DFT results

DFT-r2SCAN run on AgZrY (Cmcm) finished: plasma frequency ωp = 2.98 eV, rms Fermi velocity ⟨v_F²⟩^(1/2) = 3.23 ×10⁵ m/s, ρ0λ product = 19.6 ×10⁻¹⁶ Ω m², minimum plasma energy ħω_p = 2.21 eV, plasma frequency along the direction where it is highest = 3.44 eV, ρλ along the most favorable axis = 16.0 ×10⁻¹⁶ Ω m²